Computed values

orthorhombic Ag4In (space group Fdd2, No. 43) by r2SCAN → shortest Ag–Ag bond length 2.84 Å, Ag–In nearest-neighbor distance 2.84 Å
orthorhombic YbAsS (space group Pnma, No. 62) by r2SCAN → shortest As–As bond length 2.46 Å, Yb–S nearest-neighbor distance 2.74 Å
triclinic FeIBr (space group P-1, No. 2) by r²SCAN+U+rVV10 → Fe–Br nearest-neighbor distance 2.48 Å, Fe–I nearest-neighbor distance 2.66 Å
Rb2GdF5 (space group Pnma) by r2SCAN → Gd–F nearest-neighbor distance 2.22 Å, Rb–F nearest-neighbor distance 2.77 Å
C3H3InO6 (space group P63) by r²SCAN+rVV10 → H–C nearest-neighbor distance 1.09 Å, C–O nearest-neighbor distance 1.26 Å, In–O nearest-neighbor distance 2.15 Å
TaVW6 (space group P4/mmm) by r2SCAN → V–W nearest-neighbor distance 2.72 Å, shortest W–W bond length 2.72 Å, Ta–W nearest-neighbor distance 2.75 Å
tetragonal Cs2EuCl4 (space group I4/mmm, No. 139) by r²SCAN+rVV10 → Eu–Cl nearest-neighbor distance 2.77 Å, Cs–Cl nearest-neighbor distance 3.36 Å
orthorhombic CsPr(SO4)2 (space group Pnna, No. 52) by r2SCAN → S–O nearest-neighbor distance 1.48 Å, Pr–O nearest-neighbor distance 2.47 Å, Cs–O nearest-neighbor distance 3.17 Å
filled skutterudite GdFe4P12 by r2SCAN → Fe–P nearest-neighbor distance 2.24 Å, Gd–P nearest-neighbor distance 2.97 Å
CaLaAl2Si2 (space group P-3m1) by r2SCAN → Al–Si nearest-neighbor distance 2.43 Å, Ca–Si nearest-neighbor distance 3.23 Å, La–Al nearest-neighbor distance 3.30 Å
orthorhombic MgGa14Sn (space group Amm2, No. 38) by r2SCAN → shortest Ga–Ga bond length 2.64 Å, Ga–Sn nearest-neighbor distance 2.77 Å, Mg–Ga nearest-neighbor distance 2.97 Å
monoclinic C13H14O5 (space group P21, No. 4) by r²SCAN+rVV10 → H–O nearest-neighbor distance 0.98 Å, C–H nearest-neighbor distance 1.08 Å, shortest C–C bond length 1.39 Å, C–O nearest-neighbor distance 1.40 Å
triclinic CoCr3(PO4)6 (space group P1, No. 1) by r²SCAN+U → P–O nearest-neighbor distance 1.50 Å, Cr–O nearest-neighbor distance 1.79 Å, Co–O nearest-neighbor distance 1.89 Å
tetragonal Cs2TlMn2Cl7 (space group I4/mmm, No. 139) by r²SCAN+U+rVV10 → Mn–Cl nearest-neighbor distance 2.51 Å, Cs–Cl nearest-neighbor distance 3.46 Å, Tl–Cl nearest-neighbor distance 3.49 Å
Eu2Pt4AlSi3 (space group P-4m2) by r2SCAN → Pt–Si nearest-neighbor distance 2.41 Å, Pt–Al nearest-neighbor distance 2.50 Å, Eu–Pt nearest-neighbor distance 3.22 Å
cubic YTiFe4 (space group F-43m, No. 216) by r2SCAN → shortest Fe–Fe bond length 2.52 Å, Ti–Fe nearest-neighbor distance 2.95 Å, Y–Fe nearest-neighbor distance 2.95 Å